r2SCAN run on monoclinic NaOH (P21/m), (010) surface, 5.1 Å film finished: ionization potential (IP) = 4.45 eV
WC run on AlGaO₃ (R3c), (112̄0) face, 7.3 Å thick (remark: doubtful: it includes the strain energy of another functional's geometry) finished: surface energy γ = 1.88 J/m^2
r2SCAN run on BaAgAs (P6₃/mmc), neutral As vacancy (VAs), 24-atom simulation cell (remark: doubtful: the moment doesn't fit the electron count, so bands are partly filled on this k-mesh) finished: net spin magnetic moment per cell = 0.555 Bohr magnetons, highest spin moment of any atom = 0.026 Bohr magnetons
PW91 run on SiCO₄ (C222₁), neutral interstitial O (Oᵢ), 24-atom simulation cell, with respect to the elemental phases (remark: doubtful: it includes the strain energy of another functional's geometry) finished: formation energy = 2.14 eV
GFN1-xTB (tight binding) run on In3GaAl4P6As2 (Cm) finished: bulk modulus = 68 GPa
PBE run on HfZrNi2Sn2 (R3m), (11-20) surface, 4.3 Å film finished: electron affinity χ = 3.82 eV
PBE run on AuGe₂, thin film exposing the (311) face, roughly 8 Å in thickness, outermost Ge sites occupied by Al finished: calculated bandgap = 0.00 eV
optB88-vdW run on Li₂O (lithium oxide) (Fm3̄m), neutral Li vacancy (VLi), supercell size: 48 atoms, chemical potential limit: Li-rich finished: formation energy = 3.64 eV